Q: What does r2SCAN meta-GGA give for Mn at the coincidence interface of Ru(0001) with TiN(001) (one solute atom per 1.01 nm², matched at 16:11 surface cells, rotated by 4.3°, TiN strained by 3.1% and -0.2%) (remark: this method missed its lab check; an idealized interface, with no sites tried inside the TiN)?
A: The Rice-Wang ΔW_sep per solute, solute retained on the cleaved TiN surface (< 0 embrittling) is 2.33 eV and the solute effect on work of separation, ΔW_sep per unit area, solute on the TiN cleavage surface is 0.37 J m-2.

Q: What does RPBE give for Y solute at the Σ5(210)[001] STGB in bcc Mo (one solute atom per 0.89 nm²) (remark: only its sign in r2SCAN was checked against measurements)?
A: The Rice-Wang ΔW_sep per solute, no solute migration to a better surface site after cleavage (< 0 embrittling) is -0.85 eV.

Q: What does DFT (PBEsol) give for carbon at the coincidence-lattice interface between the (111) face of Cu and the (110) face of Mo (one solute atom per 1.11 nm², matched at 10:8 surface cells, rotated by 5.3°, Mo strained by 0.3% and -1.7%) (remark: the same calculation in r2SCAN missed its lab check; an idealized interface, with no sites tried inside the Mo; the conductor would break within itself first)?
A: The Rice-Wang change in work of separation per solute atom, solute on the Cu fracture surface (negative if embrittling) is 1.64 eV.

Task: estimate the RPBE result for F at the coincidence interface between Ru(0001) and β-Si3N4(0001) (one solute atom per 1.58 nm², matched at 25:3 surface cells, rotated by 30°, Si3N4 strained by 2.6% and 2.6%) (remark: the same calculation in r2SCAN missed its lab check; an idealized interface, with no sites tried inside the Si3N4; the fracture surfaces are metastable; includes a transfer of charge that parted faces wouldn't have).
Answer: Rice-Wang ΔW_sep per solute, solute retained on the cleaved Si3N4 surface (< 0 embrittling) -2.43 eV